Computed values

| formula | space group | case | method | remark | log10 of the vacancies per host atom needed to trap half of the Br (100 °C) | log10 of the vacancies per host atom needed to trap half of the Br (400 °C) | log10 of the vacancies per host atom needed to trap half of the Br (800 °C) |
|---|---|---|---|---|---|---|---|
| TaN | P-6m2 | Br trapped at a vacancy of Ta | RPBE on rescaled r2SCAN geometries | not checked against measurements; the small cell strains the interstitial, raising its energy | -94.0 | -52.3 | -33.0 |